First-principles data

Within HSE06, the (Hf_Al + V_Al) complex in sapphire (aluminum(III) oxide) (charge +2, spin 2, about C1 symmetry, nucleus: O with 3 Al at 1.90 to 2.05 Å, 2.84 Å from the atom with the most spin) (remark: the ground state is unsure) is found to have a ¹⁷O principal hyperfine coupling constant (smallest in magnitude) of 16.4 MHz, an intermediate-magnitude principal value of the ¹⁷O hyperfine tensor of 17.7 MHz, a largest-magnitude principal value of the ¹⁷O hyperfine tensor of -74.8 MHz and a core contribution to the ¹⁷O Fermi contact term of 26.2 MHz.
Within HSE06, the (In_Hf + Lu_Hf) complex in m-hafnium(IV) oxide (charge -1, spin 1/2, about C1 symmetry, nucleus: O with 2 Hf at 2.01 to 2.03 Å and 1 Lu at 2.25 Å, 2.79 Å from the atom with the most spin) (remark: this charge is never the stable one) is found to have a ¹⁷O principal hyperfine coupling constant (smallest in magnitude) of 1.17 MHz, an intermediate-magnitude principal value of the ¹⁷O hyperfine tensor of 1.38 MHz, a largest-magnitude principal value of the ¹⁷O hyperfine tensor of -11.2 MHz and a core contribution to the ¹⁷O Fermi contact term of 3.33 MHz.
The (Ge_Zr + Ta_Zr) complex in monoclinic zirconium(IV) oxide (charge 0, spin 1/2, about C1 symmetry, nucleus: O with 1 Ta at 2.07 Å and 2 Zr at 2.12 to 2.20 Å, 2.61 Å from the atom with the most spin) was studied in HSE06 (remark: this charge is never the stable one), where its ¹⁷O principal hyperfine coupling constant (smallest in magnitude) equals -42.3 MHz, its intermediate-magnitude principal value of the ¹⁷O hyperfine tensor equals -42.4 MHz, its largest-magnitude principal value of the ¹⁷O hyperfine tensor equals -64.4 MHz and its core contribution to the ¹⁷O Fermi contact term equals 5.37 MHz.
The (Ga_Si + S_O) complex in low quartz (silicon(IV) oxide) (charge +2, spin 1/2, about C1 symmetry, nucleus: O with 2 Si at 1.59 to 1.63 Å, 3.85 Å from the atom with the most spin) was studied in HSE06, where its ¹⁷O principal hyperfine coupling constant (smallest in magnitude) equals -2.34 MHz, its intermediate-magnitude principal value of the ¹⁷O hyperfine tensor equals -2.43 MHz, its largest-magnitude principal value of the ¹⁷O hyperfine tensor equals -4.42 MHz and its core contribution to the ¹⁷O Fermi contact term equals 0.36 MHz.
Mo on Ge's site in rutile GeO2 [P42/mnm] (charge +1, spin 1/2, about D2h symmetry, nucleus: O with 3 Ge at 1.88 to 1.92 Å, 3.45 Å from the atom with the most spin, mean of 4 alike) was studied in HSE06, where its ¹⁷O principal hyperfine coupling constant (smallest in magnitude) equals -3.23 MHz, its intermediate-magnitude principal value of the ¹⁷O hyperfine tensor equals -3.64 MHz, its largest-magnitude principal value of the ¹⁷O hyperfine tensor equals -6.33 MHz and its core contribution to the ¹⁷O Fermi contact term equals 0.64 MHz.
The (Al_La + N_O) complex in hexagonal lanthanum sesquioxide [P-3m1] (charge 0, spin 1/2, on the O site with 6 La at a mean 2.73 Å, about Cs symmetry, nucleus: O with 1 Al at 1.80 Å and 3 La at 2.55 to 2.66 Å, 3.2 Å from the atom with the most spin, mean of 2 alike) was studied in HSE06 (remark: this charge is never the stable one), where its ¹⁷O principal hyperfine coupling constant (smallest in magnitude) equals -1.40 MHz, its intermediate-magnitude principal value of the ¹⁷O hyperfine tensor equals -1.52 MHz, its largest-magnitude principal value of the ¹⁷O hyperfine tensor equals -10.3 MHz and its core contribution to the ¹⁷O Fermi contact term equals 2.31 MHz.
Os on Ti's site in rutile TiO2 [P42/mnm] (charge 0, spin 1, about D2h symmetry, nucleus: O with 3 Ti at 1.90 to 1.99 Å, 5.39 Å from the atom with the most spin, mean of 4 alike) was studied in HSE06, where its ¹⁷O principal hyperfine coupling constant (smallest in magnitude) equals -0.04 MHz, its intermediate-magnitude principal value of the ¹⁷O hyperfine tensor equals -0.13 MHz, its largest-magnitude principal value of the ¹⁷O hyperfine tensor equals -0.79 MHz and its core contribution to the ¹⁷O Fermi contact term equals 0.18 MHz.
F on O's site next to Ti on Hf's site in HfZrO4 [Pc] (polar orthorhombic phase, Hf and Zr in alternate (001) planes, charge 0, spin 1/2, on the O site with 2 Hf and 1 Zr at a mean 2.11 Å, about C1 symmetry, nucleus: O with 1 Ti at 2.10 Å, 2 Zr at 2.12 to 2.25 Å and 1 Hf at 2.21 Å, 2.1 Å from the atom with the most spin) was studied in HSE06, where its ¹⁷O principal hyperfine coupling constant (smallest in magnitude) equals -1.67 MHz, its intermediate-magnitude principal value of the ¹⁷O hyperfine tensor equals 4.78 MHz, its largest-magnitude principal value of the ¹⁷O hyperfine tensor equals 5.01 MHz and its core contribution to the ¹⁷O Fermi contact term equals 0.47 MHz.